DFT results

With RPBE//rev-vdW-DF2, we obtain for the reaction Rh(acac)(cod)* + O* → Rh(CH3C(O)CHC(CH2)O)(cod)* + OH* on Rh(211) (acac: acetylacetonate, cod: 1,5-cyclooctadiene) (remark: the barrier may be too low, as DFT didn't follow the whole path; the barrier may be far too high, as the path may not begin at the reactant's lowest pose) an E<sub>a</sub> relative to separately adsorbed reactants of 1.27 eV.
With RPBE//rev-vdW-DF2, we obtain for the elementary step Al(C<sub>2</sub>H<sub>5</sub>)<sub>3</sub>(ads) + ZrCl<sub>4</sub>(ads) → Al(C<sub>2</sub>H<sub>5</sub>)<sub>3</sub>Cl(ads) + ZrCl<sub>3</sub>(ads) on Al-terminated D0_23 ZrAl<sub>3</sub>(110) (remark: further bonds break past the saddle) an E<sub>a</sub> relative to separately adsorbed reactants of 1.43 eV.
With r2SCAN+rVV10//rev-vdW-DF2, we obtain for the reaction Ru(acac)2(CO)2* + O* → Ru(CH3C(O)CHC(CH2)O)(acac)(CO)2* + OH* on Ru(0001) precovered with 7.5 O per nm² (1.59 nm² cell, acac: acetylacetonate) (remark: the same calculation in rev-vdW-DF2 missed its lab check on clean surfaces' barriers) an E<sub>a</sub> relative to separately adsorbed reactants of 1.00 eV.
With r2SCAN+rVV10//rev-vdW-DF2, we obtain for the reaction Si2H6* + Cl* → SiH3SiH2* + HCl* on Si-terminated tetragonal MoSi2(112) precovered with 8.1 Cl per nm² (1.24 nm² cell) (remark: the same calculation in rev-vdW-DF2 missed its lab check on clean surfaces' barriers; the surface itself rearranges; the layer has a lower arrangement that the search missed; the barrier may be too high, as the path starts above the reactants' lowest state; the layer rearranges into a higher form than its reference, and a lower one may exist; may include a further rebuilding of the surface) an E<sub>a</sub> relative to separately adsorbed reactants of 2.10 eV.
Calculations on the surface step CH<sub>3</sub>C(CH)(O)O* + O* → CH<sub>3</sub>C(C)(O)O* + OH* on the (100) face of iridium with rev-vdW-DF2 (remark: this method missed its lab check) yield an E<sub>a</sub> relative to separately adsorbed reactants of 0.74 eV.
With optB88-vdW//rev-vdW-DF2, we obtain for the step H<sub>2</sub>* + I* → HI* + H* on Mo(321) with a preadsorbed I coverage of 6.3 nm⁻² (lateral cell area: 1.11 nm²) (remark: the same calculation in rev-vdW-DF2 missed its lab check on clean surfaces' barriers; an adsorbed state may be short-lived; only an estimate, as no saddle converged) an E<sub>a</sub> relative to separately adsorbed reactants of 1.70 eV and an E<sub>a</sub>,rev (from separately adsorbed products) of 0.92 eV.